crystal & symmetry & functional & remark & result \\
\hline
Sr2Au2Al3 & C2/m & DFT (r2SCAN) & - & modulus of elasticity in shear 32.7 GPa; tensile modulus 83.5 GPa; Poisson's ratio ν 0.28; density 6.60 g cm⁻³; bulk modulus of elasticity 61.2 GPa; elastic anisotropy index Aᵁ 0.36 \\
TlI3 & R-3m & r2SCAN with spin–orbit coupling & - & SOC-induced valence-band spin splitting 0.00 meV; valence-band spin-splitting coefficient α 0.00 eV Å; conduction-band spin splitting Δ_c 0.00 meV; conduction-band spin-splitting coefficient α 0.00 eV Å \\
InGeF7 & P21 & DFT (r2SCAN) & - & average In Bader charge 2.31 e; average Ge Bader charge 2.84 e; average F Bader charge -0.73 e \\
LaBi2Cu2O4Te2 & I4/mmm & r2SCAN+rVV10 & - & bulk modulus K 66 GPa \\
La3AgN & Cmcm & r2SCAN+rVV10 & - & electronic density of states at the Fermi level N(E_F) 0.88 per eV per atom \\
C10H18CdN4O8 & C2/m & r2SCAN+rVV10 & - & electron effective mass 4.80 mₑ \\
PbCd2Br6 & C2/m & r2SCAN+rVV10 shifted to the HSE06 gap & - & photon energy hν at the 1 per micron onset of direct absorption 4.17 eV; theoretical absorption edge offset above E_g 0.54 eV; photon energy hν at the 10 per micron onset of direct absorption 4.67 eV; α at 589 nm (direct transitions only) 0.00 per μm; ideal solar conversion efficiency of a 0.5 micron thick PV cell without phonon-assisted absorption 0.0 % \\
CuMnSbO6 & P42nm & r2SCAN+U & - & unsigned on-site spin magnetic moment (Cu, w/ SOC) 1.03 μ_B; unsigned on-site spin magnetic moment (Mn, w/ SOC) 2.59 μ_B \\
Fe2RhCu & P4/mmm & DFT (r2SCAN) & - & mean Fe Bader volume 11.0 Å³; mean Rh Bader volume 16.4 Å³; mean Cu Bader volume 11.7 Å³ \\
PaSiO4F & C2/m & r2SCAN with spin–orbit coupling & - & SOC-induced valence-band spin splitting 0.00 meV; valence-band spin-splitting coefficient α 0.00 eV Å; conduction-band spin splitting Δ_c 0.00 meV; conduction-band spin-splitting coefficient α 0.00 eV Å \\
VW4Mo3 & Immm & DFT (r2SCAN) & - & resistivity–mean free path product along the worst axis 10.2 ×10⁻¹⁶ Ω m² \\
Sc2Ga3Sn3 & Pmmm & DFT (r2SCAN) & metallic, and in good metals electrons carry most of the heat & K/G 3.92; speed of sound (longitudinal) 3.83 km s⁻¹; shear wave velocity 1.67 km s⁻¹; mean sound velocity v_m 1.89 km s⁻¹; T_D 204 K; κ_L,min 0.53 W/mK \\
La3Ni4Ge2 & C2/m & DFT (r2SCAN) & - & electronic density of states at the Fermi level N(E_F) 0.77 per eV per atom \\
Hf5NiSb3 & P63/mcm & DFT (r2SCAN) & - & bare Drude plasma energy 3.27 eV; lowest unscreened intraband plasma energy over electric-field directions 2.33 eV; lowest plasmon excitation energy 18.87 eV; solar energy absorption of an opaque layer 45 %; luminous transmittance of a 10 nm thick film 23 %; width of the hyperbolic region 0.00 eV \\
BaMg2Al2 & I4/mmm & DFT (r2SCAN) & - & Ba 5d partial density of states at the Fermi level per eV per Ba atom 0.56; Al 3p partial density of states at the Fermi level per eV per Al atom 0.70 \\
Y3BiSe & Pnma & r2SCAN+rVV10 & - & electronic density of states at the Fermi level N(E_F) 0.48 per eV per atom \\
LaYNi2P2 & P-3m1 & DFT (r2SCAN) & - & real dielectric function ε_1(633 nm) 3.5; imaginary relative permittivity (2nk) at 633 nm 11 \\
ScNiPdSn & F-43m & DFT (r2SCAN) & - & ΔH_f -0.68 eV/atom \\
TaPt2Zn & P4/mmm & DFT (r2SCAN) & - & elastic stiffness constant C11 394 GPa; elastic stiffness constant C12 113 GPa; elastic stiffness constant C13 171 GPa; elastic stiffness constant C33 292 GPa; elastic stiffness constant C44 117 GPa; elastic stiffness constant C66 68.5 GPa \\
Ba2Ga3Sn & Pmm2 & DFT (r2SCAN) & - & density of states at the Fermi level with spin-orbit coupling 0.41 per eV per atom \\
CaLa2Al & P4/mmm & DFT (r2SCAN) & - & magnetic moment 0.00 Bohr magnetons per atom \\
CsRbFe2Cl8 & C2/m & r2SCAN+U+rVV10 & - & energy offset ΔE to the next same-spin valence band 0.03 eV \\
BaAg6Sb2 & P4/mmm & DFT (r2SCAN) & - & absolute value of eQV_zz/h at the antimony nucleus 329 MHz; max. NQR freq. (Sb) 98.7 MHz \\
Ba3Cu2Zn4 & P-6m2 & DFT (r2SCAN) & - & volume-normalised absorption cross-section of a small spherical particle in water over 400–700 nm 34 μm²/μm³; volume-normalised absorption cross-section of a small spherical particle in water over 700–1350 nm 5.5 μm²/μm³ \\
Cu6ZnGa2 & C2/m & DFT (r2SCAN) & - & spectral reflectance R(λ) at 450 nm 58 %; spectral reflectance R(λ) at 550 nm 64 %; spectral reflectance R(λ) at 633 nm 69 %; spectral reflectance R(λ) at 650 nm 71 % \\
BaPoO3 & P21/m & DFT (r2SCAN) & - & mean Ba Bader volume 25.0 Å³; mean Po Bader volume 19.8 Å³; mean O Bader volume 17.2 Å³ \\
Tl3YBi2S6 & C2/m & r2SCAN+rVV10 & - & elastic stiffness constant C11 91.4 GPa; elastic stiffness constant C12 27.7 GPa; elastic stiffness constant C13 35.5 GPa; elastic stiffness constant C22 91.4 GPa; elastic stiffness constant C23 35.4 GPa; elastic stiffness constant C33 73.8 GPa \\
HfNiGa4 & Cmcm & DFT (r2SCAN) & - & shortest Ni–Ga distance 2.32 Å; d_NN(Ga–Ga) 2.63 Å; shortest Hf–Ga distance 2.72 Å \\
K4O(NO2)2 & Ccce & DFT (r2SCAN) & - & mean K Bader volume 21.0 Å³; mean N Bader volume 12.6 Å³; mean O Bader volume 18.5 Å³ \\
LaMg3In4 & P4/mmm & DFT (r2SCAN) & - & spectral reflectance R(λ) at 450 nm 70 %; spectral reflectance R(λ) at 550 nm 73 %; spectral reflectance R(λ) at 633 nm 76 %; spectral reflectance R(λ) at 650 nm 76 % \\
Ba3Sn2As4 & C2/c & r2SCAN+rVV10 & - & energy spacing of the two uppermost valence bands 0.13 eV \\
CeVO4F & C2/m & DFT (r2SCAN) & - & electron effective mass m_n* (density of states) 36 mₑ; effective DOS N_c (T = 300 K) 5.5e+21 cm^-3; energy offset of the second conduction band from the first 0.00 eV; m_h 3.5 mₑ; effective hole mass for density of states calculations 4.6 mₑ; effective DOS N_v (T = 300 K) 2.5e+20 cm^-3 \\